DFT results

RPBE//rev-vdW-DF2 predicts that the CN adlayer on the Al-terminated Al3Ti(110) surface (slab cell with a surface area of 1.4 nm²) (remark: not checked against measurements; the surface itself rearranges; at best metastable in rev-vdW-DF2; may be far too high, as forms that rebuild the surface were set aside) has a mean formation energy per adsorbate at 10.0 per nm², referenced to CH4(g), NH3(g) and H2(g) of 2.80 eV.